Simulation summary

Compound, Case, Theory, Remark, Monolayer formation energy per molecule from the uncoated substrate and the vapor (negative values favorable) [eV]
unmodified TiC (100) surface, "ordered monolayer of the carboxylic acid C9H18O2 (R-COOH → RCOO* + ½ H2, R = octyl), surface density 3.57 molecules per nm², 1 in each cell", optB88-vdW on rev-vdW-DF2 geometries, not checked against measurements, -2.05